Calculated properties

Task: estimate the LAK on r²SCAN geometries result for an O atom (bonded to 1 Ga and 2 Zn; 3.66 Å from the defect) at an O vacancy (charge +2; the missing O was bonded to 1 Ga and 3 Zn; nearest metals Ga at 2.1 Å, Zn at 2.2 Å, Zn at 2.3 Å, Zn at 2.4 Å and Zn at 3.7 Å) in a-Ga-Zn-O (cation ratio Ga:Zn = 1:1) (remark: such values missed their lab check; a learned potential made the glass).
Answer: ¹⁷O QCC (C_Q) 5.32 MHz

Q: What does DFT-HSE06 give for Hg incorporated on the Si sublattice (Hg(Si)) in quartz (SiO2) in #154 (charge -1, spin 1/2, about C2 symmetry, nucleus: O with 2 Si at 1.60 to 1.63 Å, 4.66 Å from the atom with the most spin, mean of 2 alike)?
A: The principal component of A(¹⁷O) with the smallest absolute value is -5.16 MHz, the ¹⁷O A-tensor eigenvalue of intermediate magnitude is -5.25 MHz, the oxygen-17 hyperfine interaction tensor eigenvalue farthest from zero is -11.0 MHz and the core-polarisation term of the isotropic ¹⁷O HFCC is 1.39 MHz.

Task: estimate the DFT-HSE06 result for Ag incorporated on the Ti sublattice (Ag(Ti)) in rutile TiO2 in #136 (charge 0, spin 1/2, about D2h symmetry, nucleus: Ti with 6 O at 1.90 to 2.01 Å, 3.6 Å from the atom with the most spin, mean of 4 alike) (remark: this charge is never the stable one).
Answer: ∫(ρ↑ − ρ↓) dV over the atom's Voronoi cell 0.010 electrons, PAW-sphere p spin population of the atom 0.001 electrons and d contribution to the site's PAW-sphere spin magnetisation 0.010 electrons

Task: estimate the DFT-r2SCAN result for zinc segregated at the Ru(0001)∥N-terminated wz-AlN(000-1) coincidence interface (solute replacing the most open Ru atom, one per 0.76 nm², 4:3 surface-cell coincidence, 30° rotation, strain on AlN 0.5% and 0.5%) (remark: not checked against measurements; an idealized interface, with no sites tried inside the AlN).
Answer: solute binding energy relative to a substitutional site in bulk Ru, negative if bound -0.82 eV

Q: What does DFT-HSE06 give for Cd on Zr's site in monoclinic ZrO2 in P21/c (charge -1, spin 1/2, about C1 symmetry, nucleus: Zr with 7 O at 1.99 to 2.32 Å, 4.71 Å from the atom with the most spin) (remark: this charge is never the stable one)?
A: The CQ(⁹¹Zr) is -18.8 MHz, the EFG asymmetry parameter η is 0.84, the ∫(ρ↑ − ρ↓) dV over the atom's Voronoi cell is 0.002 electrons, the s-orbital spin population in the atom's PAW sphere is 0.001 electrons, the PAW-sphere p spin population of the atom is 0.001 electrons and the d contribution to the site's PAW-sphere spin magnetisation is 0.001 electrons.

Task: estimate the LAK on r²SCAN geometries result for an In atom (bonded to 6 O; 3.41 Å from the defect) at interstitial H (charge -1; as H on metal; nearest metals In at 1.9 Å, In at 2.0 Å, In at 2.9 Å, In at 3.3 Å and In at 3.4 Å) in amorphous In2O3 (remark: such values missed their lab check, which had only other elements; a learned potential made the glass; the structure isn't a minimum in HSE06; usually not the lowest form at this charge).
Answer: quadrupole coupling constant C_Q of ¹¹⁵In 105 MHz

Q: What does optB88-vdW//rev-vdW-DF2 give for the Si3H8* → SiH3SiH2SiH2* + H* step on Si-terminated CoSi2(111) at a 1,4-diisopropyl-1,4-diazabutadiene (iPr-dad) precoverage of 0.7 nm⁻² (1.49 nm² cell, iPr-dad: 1,4-diisopropyl-1,4-diazabutadiene) (remark: the same calculation in rev-vdW-DF2 missed its lab check on clean surfaces' barriers; the clean surface's cell may differ in width; the clean surface's value is doubtful)?
A: The difference in gas-referenced transition-state energy between the covered and clean surfaces (covered − clean) is 0.05 eV.

Task: estimate the r²SCAN ΔSCF result for a Li–Hf defect pair (Li(Al)–Hf(Al)) in wurtzite AlN in #186 (charge -1, atom: N with 2 Al at 1.83 Å, 1 Hf at 1.96 Å and 1 Li at 2.08 Å, 2.0 Å from the defect) (remark: such values missed their lab check).
Answer: ΔEB(N 1s) relative to the perfect crystal -1.24 eV, N 1s initial-state CLS vs. defect-free bulk -0.98 eV and screening contribution to the N 1s binding-energy shift with respect to the pristine crystal -0.26 eV

Task: estimate the r²SCAN+rVV10 result for a C atom (in C2H6N; bonded to 3 H and N; one of 2 alike) of the adsorbed product of the step Hf(NMe2)4 → Hf(NMe2)3* + NMe2* on bare InAs (110) substrate (adsorbate coverage of 0.64 per nm²) (remark: the product may have lower forms).
Answer: d_min(C–H) 1.09 Å, longest C–H bond 1.11 Å, d(C–N) 1.44 Å and z − z(top heavy atom of the adsorbate-free surface) 1.8 Å

Task: estimate the BEEF-vdW on rev-vdW-DF2 geometries result for an ordered monolayer of the phosphonic acid C11H26NO3P (R-PO(OH)2 → RPO3H* + ½ H2, R = 11-aminoundecyl) on uncoated TiN(100) substrate (molecular coverage 3.2 nm⁻², 2 per periodic cell) (remark: not checked against measurements).
Answer: reaction energy per molecule relative to the uncoated surface and gas-phase molecules (negative = favorable) -3.34 eV and WF of the uncoated surface 3.14 eV

Task: estimate the PBE0-D3(BJ)/SMD//B3LYP-D4 result for the aqueous cleavage of the Zr-N bond of ZrF3-NH2 (a cluster model of the oxidised surface of a nitride of Zr) by H2O2 (keeping its O-O bond) (3 further explicit waters, etchant at 1 mol/L, a path on which the metal first binds the new group) (remark: this method missed its lab check; the metal has fewer neighbors than in many solids, so may react far more easily than its film; the metal may hold too few waters; ωB97M-V's barriers on metals are below measured ones).
Answer: maximum Gibbs energy rise from the reactants or any minimum to a later transition state at 25 °C 57.1 kJ/mol and decadic logarithm of the Eyring–Polanyi rate per bond in s⁻¹ at 25 °C with etchant at 1 mol dm⁻³ 2.8

Q: What does LAK on r²SCAN geometries give for an O atom (bonded to 1 In and 3 Zn at 1.99 to 2.14 Å) in a-In-Zn-O (cation ratio In:Zn = 2:1) (pristine structure from quench run 4) (remark: such values missed their lab check; a learned potential made the glass)?
A: The ¹⁷O QCC (C_Q) is 5.20 MHz.

Task: estimate the DFT-r2SCAN result for Al on Ge's site next to Si on Ge's site in α-quartz GeO2 in P3121 (charge -1, C1 symmetry, local vibrational mode: the 4th highest of 11, shared by the defect's Al and Si, in a phonon gap) (remark: its lab check passed, but had no case like this).
Answer: harmonic frequency ω 713 cm^-1, ω_harm (defect ²⁸Si → ³⁰Si) 707 cm^-1 and ¹⁸O-labelled mode wavenumber in the harmonic approximation (label replacing one ¹⁶O at 1.59 Å from the Si of the defect) 704 cm^-1

Q: What does RPBE//rev-vdW-DF2 give for the reaction Rh(acac)(cod)(g) + 67/2 O3(g) → Rh(s) + 13 CO2(g) + 67/2 O2(g) + 19/2 H2O(g) (acac: acetylacetonate, cod: 1,5-cyclooctadiene) (remark: this method missed its lab check, putting depositions too far uphill)?
A: The reaction energy (electronic) is -118.09 eV, the thermodynamic driving force as ΔG of reaction at 200 °C, each gas at 1 bar is -132.71 eV, the thermodynamic driving force as ΔG of reaction at 300 °C, each gas at 1 bar is -135.86 eV and the thermodynamic driving force as ΔG of reaction at 400 °C, each gas at 1 bar is -138.92 eV.

Q: What does harmonic transition-state theory on rev-vdW-DF2 give for the reaction AlH(CH3)2* → AlH(CH3)* + CH3* on Al/Sc-terminated Al3Sc(111) precovered with 2.5 Me-amd per nm² (2.03 nm² cell, Me-amd: N,N'-dimethylacetamidinate) (remark: this method missed its lab check on clean surfaces' barriers; the barrier may be too high, as the path starts above the reactants' lowest state; the surface itself rearranges; the layer rearranges into a higher form than its reference, and a lower one may exist)?
A: The log10(k1/s⁻¹), forward step, T = 200 °C is 3.3, the log10(k1/s⁻¹), forward step, T = 300 °C is 4.8, the log10(k1/s⁻¹), forward step, T = 400 °C is 5.9, the log₁₀(k_−1/s⁻¹), reverse step, per site with θ = 1 for each reacting adsorbate, T = 300 °C is 6.1 and the log10 of the reactive uptake coefficient at 300 °C, excluding site blocking by the layer is -0.1.

Task: estimate the transition-state theory with Eckart tunneling on PW6B95-D3(BJ)//ωB97X-D3(BJ) result for the gas-phase oxidative addition TaHCp2 + CH4 → TaH2(CH3)Cp2 (remark: the same calculation in ωB97M-V missed its lab check on rates; needs a change of spin, so may be far slower; may be far slower at low pressure; strong spin-orbit coupling is left out).
Answer: log10(k∞/cm³ molecule⁻¹ s⁻¹) at 100 °C on the singlet surface -17.6, log10(k∞/cm³ molecule⁻¹ s⁻¹) at 200 °C on the singlet surface -16.9, log10(k∞/cm³ molecule⁻¹ s⁻¹) at 300 °C on the singlet surface -16.3 and log10(k∞/cm³ molecule⁻¹ s⁻¹) at 400 °C on the singlet surface -15.9

Task: estimate the HSE06 on r²SCAN+rVV10 geometries result for ZrO2 (polar orthorhombic Pca2₁) doped with Zn on 3.12% of the cation sublattice and charge-balanced by vacancies on 1.56% of O sites (in-plane lattice fixed to the polar phase's (111) plane at -2% biaxial strain, most stable orientation of this phase, one Zr31ZnO63 special quasirandom structure) (remark: not checked against measurements).
Answer: shift of the highest occupied level from its position in the polar Pca2_1 film, using anion alignment 0.00 eV and CBM relative to the polar Pca21 film's CBM, anion-aligned 0.00 eV

Task: estimate the DFT-r2SCAN result for an O–Si defect pair (O(i)–Si(C)) in 4H-SiC (quasi-cubic C site, spin moment 1 μB in charge state +1 and 0 μB in charge state 0) (remark: one charge is never the lowest (negative U); the carrier changes its orbital on the way; from an extrapolated curve; such barriers missed their lab check, and real ones can be far lower).
Answer: classical barrier for hole capture at charge state 0 (configuration-coordinate diagram) 0.01 eV

Q: What does r²SCAN on HSE06 geometries give for Al on Si's site next to N on O's site in Si2N2O in Cmc21 (charge 0, spin 1, about C1 symmetry, nucleus: N with 1 Si at 1.75 Å and 1 Al at 1.88 Å, part of the defect and with the most spin) (remark: in a test radical the isotropic part was over 25% off the all-electron value)?
A: The ¹⁴N Fermi contact hyperfine constant is 41.3 MHz and the ¹⁴N anisotropic hyperfine constant b (A∥ = a + 2b) is -19.5 MHz.

Q: What does ωB97X-D3(BJ) give for the reactant complex of the gas-phase protolysis CuI + (CH3)3CNH2 → Cu((CH3)3CNH) + HI (singlet)?
A: The entropy minus the summed entropies of the isolated reactants, all at 1 bar and 298 K is -154.1 J/(mol K) and the sum of Hirshfeld charges on the atoms of the first reactant is -0.25 e.

Q: What does ωB97M-V/SMD//B3LYP-D4 give for H3PO4-induced splitting of SiF3-OSi(OH)3 (SiO2 model cluster) at its Si–O bond under aqueous conditions (2 extra explicit H2O, [etchant] = 1 M, associative pathway) (remark: this method missed its lab check)?
A: The electronic energy of INT3 (adduct) relative to the separated reactants is -26.9 kJ/mol and the ΔE_elec of the product complex vs. separated reactants is -46.1 kJ/mol.

Q: What does r²SCAN+rVV10//rev-vdW-DF2 give for the reaction MoO(OH)Br2* → MoO2Br2* + H* on Si-terminated Mo5Si3(110) (remark: the same calculation in rev-vdW-DF2 missed its lab check; the barrier may be too low, as DFT didn't follow the whole path)?
A: The Ea from the adsorbed reactant is 1.43 eV.

Task: estimate the r²SCAN + transition-state theory with a kT/h prefactor result for an O vacancy near the interface of SiO2 on Si0.75Ge0.25(001) strained to Si (0.1 Å into the amorphous SiO2 from interface 1, total charge +1, reaction: Si-H-Si → Si-Si + H on a nearby anion) (remark: one path at one site in one model; more than one step, with one saddle converged; not checked against measurements).
Answer: log10 of the forward rate constant (s⁻¹) from the ZPE-corrected barrier at 125 °C -9.5, log10 of the forward rate constant (s⁻¹) from the ZPE-corrected barrier at 400 °C -0.1, common logarithm of the zero-point-corrected back-reaction rate in s⁻¹ at 125 °C 2.1 and common logarithm of the zero-point-corrected back-reaction rate in s⁻¹ at 400 °C 6.7

Task: estimate the DFT-HSE06 result for Sb on Si's site near the interface of pseudomorphic Si0.75Ge0.25 on Si(001) (2.1 Å into the Si0.75Ge0.25 from interface 1, at a site bonded to 4 Si, Fermi level at the VBM of Si0.75Ge0.25, against rhombohedral Sb and Si) (remark: one site in one model; not checked against measurements).
Answer: defect formation energy in charge state +1 0.33 eV

Task: estimate the binary-encounter-Bethe (BEB) theory on G0W0 levels//ωB97X-D3(BJ) result for gaseous Zr(CF3)Cl3 (name: trichloro(trifluoromethyl)zirconium) (remark: not checked against measurements).
Answer: total electron-impact ionization cross section Q_ion(100 eV) 18.2 Å², total electron-impact ionization cross section Q_ion(200 eV) 15.1 Å², total electron-impact ionization cross section Q_ion(500 eV) 9.16 Å² and total electron-impact ionization cross section Q_ion(1000 eV) 5.64 Å²

Task: estimate the r²SCAN+rVV10 result for the reaction Ga* + 3 F* + PMe3(g) → GaF3(PMe3)(g) at the added Ga atom (originally bonded to 6 F) on GaF3(01-12) plus one GaF3 unit (cell area 2.01 nm²) (remark: not checked against measurements).
Answer: ΔE_overall per atom removed 1.15 eV

Task: estimate the DFT-PBEsol result for the band of the O-H stretch of hydrogen-bonded OH bonded to three Al (the lower in wavenumber of 2 such; one mode per cell) at the reacting site after the step O-H* + HfCl4 → O-HfCl3* + HCl on hydroxylated (1-102) face of α-Al2O3 with 4.1 singly coordinated and 4.1 multiply coordinated OH groups per nm² (simulation cell of 1.2 nm²) (remark: not checked against measurements; the product may have lower forms; rough, from few k-points).
Answer: in-plane infrared intensity Ix + Iy per cell 2300 km/mol

Task: estimate the DFT-r2SCAN result for vacancy-mediated migration of Mo in Pd2Si in #189 (substitutional on the Pd site, paired with V_Pd).
Answer: Bader charge on Mo at the saddle point 0.44 e, μ(Mo) at the transition state 0 μB, relaxation volume at the saddle point 1.7 Å3, minimum Mo-Si distance at the transition state 2.40 Å and minimum Mo-Pd distance at the transition state 2.83 Å

Task: estimate the DD-PBE0 on HSE06 geometries result for a Ni–S defect pair (Ni(i)–S(Si)) in c-Si (charge +1, spin 1/2, about C1 symmetry, nucleus: Si with 4 Si at 2.34 to 2.35 Å, 5.23 Å from the atom with the most spin).
Answer: ∫(ρ↑ − ρ↓) dV over the atom's Voronoi cell 0.016 electrons

Q: What does HSE06-D3(BJ)//r²SCAN+rVV10 give for the etch step (*Si)2SiCl2 + Cl2(g) → (*Si)SiCl3 + *SiCl (Cl2 breaking the Si-Si back bond; once the site has reacted with 1 Cl2) on (2×1)-reconstructed Si0.5Ge0.5(100) surface with each dimer atom terminated by one chlorine atom (Si site, nearest neighbors before the step: Cl 2.04 Å, Cl 2.06 Å, Si 2.33 Å, Si 2.33 Å, bond broken: 2.33 Å, cell area: 1.22 nm²) (remark: includes the strain of a crowded layer; its k-points omit Γ, so the gap may be too wide; one random arrangement of the alloy)?
A: The computed energy gap Eg of the thin slab with its surface states prior to the reaction is 1.84 eV, the slab HOMO energy vs. vacuum before the reaction step is -6.57 eV, the E_LUMO − E_vac of the slab before reaction is -4.73 eV, the computed transition-state bandgap of the thin slab with surface states is 1.19 eV and the computed HOMO–LUMO gap of the thin slab with the reaction products adsorbed, including surface states is 2.04 eV.

Q: What does HISS + transition-state theory with r²SCAN prefactors give for H_i in a-In-Hf-O (In:Hf = 5:1) (site mean) (remark: a learned potential made the glass; not checked against measurements)?
A: The log10 proton hopping rate [s⁻¹], lowest-Ea jump to a neighboring O, charge +1, 100 °C is 3.9, the log10 proton hopping rate [s⁻¹], lowest-Ea jump to a neighboring O, charge +1, 250 °C is 6.5 and the log10 proton hopping rate [s⁻¹], lowest-Ea jump to a neighboring O, charge +1, 400 °C is 7.9.

Q: What does DFT-PBEsol give for the [011] step on the (100) surface of Pt in #225 (Pt atom coordinated by 7 atoms within 3.32 Å, non-reconstructed (5 -1 1) vicinal with single-height steps separating terraces of width 6.9 Å)?
A: The outward displacement from the bulk position normal to the vicinal surface is -0.19 Å, the average change from bulk in the lengths of bonds to neighboring atoms is -2.4 % and the occupied d-band center relative to the Fermi level is -2.68 eV.